Computed values

Compound  Symmetry  Case  Functional  Remark  Result
trigonal In₂PtMg₆  P31m  cobalt incorporated on the platinum sublattice (CoPt), 1 in 6  HSE06  -  electronic DOS in a window of about ±0.4 eV centered on the Fermi energy 0.312 states/eV per atom
trigonal Zn₃HgSTe₃  P3m1  (11-20)-oriented surface, 4.2 Å film  r2SCAN  -  computed minimum vertical band gap 2.706 eV
rhombohedral Bi₂YLa  R-3m  phosphorus incorporated on the bismuth sublattice (PBi), 1 in 14  r²SCAN+SOC  -  electronic DOS in a window of about ±0.4 eV centered on the Fermi energy 0.185 states/eV per atom
trigonal Cr₂YO₆  P-31m  (11-20)-oriented surface, 9.8 Å film  PBEsol  -  electronic DOS in a window of about ±0.2 eV centered on the Fermi energy 0.287 states/eV per atom; DOS spin polarization near E_F 100 %; largest local magnetic moment (spin contribution) 1.719 μ_B
monoclinic InIrO₄  P2/c  neutral missing indium atom (VIn), 24-atom cell  rev-vdW-DF2  -  electronic DOS in a window of about ±0.4 eV centered on the Fermi energy 0.626 states/eV per atom
trigonal MoTa₂Se₄Te₂  P3m1  neutral missing selenium atom (VSe) (site 1 of 4), 36-atom cell, from the pure elements  MACE-MPA-0 (machine-learned potential)  doubtful: it includes the strain energy of another functional's geometry  formation enthalpy 2.56 eV
trigonal Sn₄Ni₃Pt₂  P3m1  neutral missing nickel atom (VNi) (next to 2 Pt and 6 Sn), 36-atom cell, from the pure elements  r2SCAN  -  formation enthalpy 0.87 eV
monoclinic Sn₃Zr₂Se₁₀  C2/m  -  PET-OMat-S+D3(BJ) (machine-learned potential)  -  lowest q = 0 optical phonon frequency ν_opt (minus sign if imaginary) 38.48 cm^-1
tetragonal Al₅CuCo₂Ru₂  P4/mmm  (1 0 1)-oriented surface, 11.6 Å film  HISS  -  computed E_g 0.00 eV
trigonal TaHf₅C₂  P3m1  neutral hydrogen interstitial defect (Hᵢ), 32-atom cell  r²SCAN+D3(BJ)-ATM  -  electronic DOS in a window of about ±0.4 eV centered on the Fermi energy 0.674 states/eV per atom
triclinic VMo₂WTe₈  P1  -  HSE06  -  electronic DOS in a window of about ±0.4 eV centered on the Fermi energy 0.226 states/eV per atom; DOS spin polarization near E_F -14.02 %; largest local magnetic moment (spin contribution) 1.691 μ_B
orthorhombic Pd₃Cr  Fmmm  neutral missing palladium atom (VPd) (site 1 of 3), 32-atom cell  r2SCAN  -  electronic DOS in a window of about ±0.4 eV centered on the Fermi energy 1.062 states/eV per atom; net spin magnetisation per cell 0.039 μ_B; largest local magnetic moment (spin contribution) 3.563 μ_B
SnHg3Se4  I-42m  (100) surface, 9.4 Å film  r2SCAN  -  vacuum work function 4.31 eV
orthorhombic MoW₆  Fmmm  (0 0 1)-oriented surface, 15.6 Å film  HSE06  doubtful: it includes the strain energy of another functional's geometry  E_surf 3.87 J/m^2
CaNiSb2  P4/nmm  (100) surface, 8.6 Å film  r2SCAN  -  computed E_g 0.00 eV
orthorhombic Si₂CGe  Fmm2  (1 1 0)-oriented surface, 9.7 Å film  PET-OMat-S (machine-learned potential)  -  E_surf 1.02 J/m^2
rhombohedral PdTa₂C  R-3m  neutral missing palladium atom (VPd), 28-atom cell, from the pure elements  r2SCAN  -  formation enthalpy 2.58 eV
monoclinic Al₆Co₅  C2/m  nickel incorporated on the cobalt sublattice (NiCo) (14-fold site), 1 in 15  optB86b-vdW  -  electronic DOS in a window of about ±0.4 eV centered on the Fermi energy 0.461 states/eV per atom
tetragonal Pd₃Ir  I4/mmm  (1 0 0)-oriented surface, 7.8 Å film  r2SCAN  -  E_surf 1.98 J/m^2
tetragonal Al₃ZnY₄  P4/mmm  (1 1 0)-oriented surface, 10.0 Å film  PET-OMAD-S (machine-learned potential)  -  E_surf 1.12 J/m^2
cubic PtSrRa₂O₆  Fm-3m  (1 1 0)-oriented surface, 12.1 Å film  mBEEF  -  computed E_g 0.00 eV
monoclinic Cd₂KCsP₂  C2/m  -  HSE06  -  volume 30.6 Å³/atom
Ta2W3S9Se  R3m  neutral S vacancy (site 5 of 9), 45-atom cell, from the pure elements  rVV10  -  formation enthalpy 2.97 eV
orthorhombic InScS₃  Cmc2₁  freestanding sheet, 1 layer  r²SCAN+D3(BJ)  -  hole effective mass (harmonic mean over directions) 0.431 mₑ